DFT results

r²SCAN, of the electrons alone predicts that tetragonal Ba₃InSe₄Cl (space group #140) has a double refraction of 0.105 and an index of refraction of 2.283.
r²SCAN gives YSn3Te4 (space group Pm-3m) an enthalpy of formation of -0.54 eV/atom.
r²SCAN+rVV10 predicts that RbScF4 (space group P4/mmm) has an enthalpy of formation of -3.88 eV/atom.
r²SCAN gives cubic ordered Zr₀.₅Ti₀.₅N (space group #227) a density ρ of 6.43 g/cm³, a signed distance to the hull of all other phases (positive above) of 52 meV atom⁻¹, a cohesive energy of 6.88 eV/atom and a DOS(EF) of 0.39 per eV per atom.
HSE06 gives orthorhombic K₂WSe₄ (space group #62) a computed energy band gap of 1.97 eV.
r²SCAN gives Cu3Ge4As7 (space group R3) a density ρ of 5.54 g/cm³, a signed distance to the hull of all other phases (positive above) of 20 meV atom⁻¹, a cohesive energy of 3.41 eV/atom and a DOS(EF) of 0.30 per eV per atom.
r²SCAN+rVV10 predicts that triclinic RbB₂F₇ (space group #1) has a computed lowest direct bandgap of 9.17 eV.
a calculation of effective masses (r²SCAN on HSE06's structure, without spin-orbit coupling) predicts that 2H-LiNbS₂ (space group #194) has a hole effective mass in the lightest direction of 0.56 m₀, a hole effective mass in the heaviest direction of 0.60 m₀, a separation ΔE between the top valence band and the next lower band at the hole band edge of 1.02 eV, a minimum energy separation to the next conduction band for states near the CBM of 0.50 eV, a minimum energy spacing between the highest and second-highest valence bands near the band edge of 0.68 eV and a r2SCAN mean effective mass m* of the heavier carrier type of 0.60 m₀.
In the lab, InI (Cmcm) shows a static permittivity of 25.7. PBEsol gives InI (space group Cmcm) a static dielectric constant ε0 of 40.7.
r²SCAN predicts that CaSmCuCoO6 (space group Cm) has a density ρ of 6.40 g/cm³ and a signed distance to the hull of all other phases (positive above) of 52 meV atom⁻¹.
r²SCAN, Reuss's bound at 300 K gives Li2SiF6 (space group P321) a r2SCAN Reuss-averaged bulk modulus at 300 K of 42.6 GPa.
r²SCAN+rVV10 gives monoclinic SrSnP₂S₆ (space group #4) a density ρ of 3.29 g/cm³, a signed distance to the hull of all other phases (positive above) of 6 meV atom⁻¹ and a cohesive energy of 3.98 eV/atom.
r²SCAN+rVV10 predicts that Pb3CdTe4 (space group Pm-3m) has a V/N of 32.5 Å3/atom.
r²SCAN+rVV10 gives B2 LiHg a solar absorption efficiency of a flat surface of 19 %, a plasmonic quality factor −ε1/ε2 at 532 nm of 1.21, a reflectance at 532 nm of 75 %, a daylight transmittance at a film thickness of 10 nm of 23 %, a reflectance contrast between polarisations at 532 nm of 0 points and a ratio of the two largest principal plasma energies (smaller/larger) of 1.
r²SCAN gives K5Na2Se (space group P-3m1) an enthalpy of formation of -0.39 eV/atom.
r²SCAN, of the electrons alone, at long wavelengths gives tetragonal ZnBr₂O₄ (space group #122) an index of refraction of 1.883 and a double refraction of 0.274.
GW (G0W0@r²SCAN) gives monoclinic KZnVO₄ (space group #9) a computed energy band gap of 6.05 eV.
r²SCAN+rVV10 gives trigonal BaAl₄O₇ (space group #163) a magnetic moment per atom of 0.00 Bohr magnetons per atom.
HSE06 gives cubic Cs₂LiYF₆ (space group #225) an enthalpy of formation of -3.45 eV/atom.
r²SCAN+rVV10 predicts that hexagonal LiInI₂ (space group #194) has a density ρ of 4.71 g/cm³, a signed distance to the hull of all other phases (positive above) of 54 meV atom⁻¹ and a cohesive energy of 2.67 eV/atom.
r²SCAN predicts that orthorhombic NaCuTiS₃ (space group #62) has a computed energy band gap of 0.29 eV.
r²SCAN predicts that tetragonal NaPdGe (space group #129) has a magnetic moment per atom of 0.00 Bohr magnetons per atom.
As measured, SrAuSi3 (BaNiSn3 type, I4mm) has a band gap of 0 eV (a metal, no gap). r²SCAN gives tetragonal SrAuSi₃ (space group #129) a computed energy band gap of 0.00 eV.
PBE0 predicts that cubic Ca(OH)F (space group #198) has a V/N of 11.6 Å3/atom.
optB86b-vdW gives triclinic CaSeO₂ (space group #2) a V/N of 15.9 Å3/atom.
r²SCAN+rVV10 gives hexagonal Sc₂Fe₃Ga (space group #194) a maximum on-site magnetic moment of 2.44 Bohr magnetons, a saturation magnetic polarisation Js of 0.00 T, an abs(P(EF)) of 0.0 % and an energy change from FM to the most stable non-FM ordering of -16 meV per magnetic atom.
HSE06 predicts that tetragonal Na3SbS4 (space group P-421c) has a computed lowest direct bandgap of 3.12 eV.
r²SCAN gives rhombohedral ordered PaSb₀.₅P₀.₅ (space group #166) an enthalpy of formation of -1.02 eV/atom.
PBEsol predicts that post-perovskite NaCoF₃ has a magnetic moment per atom of 0.00 Bohr magnetons per atom.
r²SCAN gives Na5Li3Nb8O24 (space group R3) (remark: without LO-TO splitting) an ω_max(Γ) of 913 1/cm.
r²SCAN+rVV10 predicts that rhombohedral Ba₁₅SrTi₁₆O₄₈ (space group #160) has a magnetic moment per atom of 0.00 Bohr magnetons per atom.
r²SCAN+rVV10 predicts that tetragonal Na₂ZnGeSe₄ (space group #82) has a density ρ of 4.04 g/cm³, a signed distance to the hull of all other phases (positive above) of 20 meV atom⁻¹ and a cohesive energy of 3.21 eV/atom.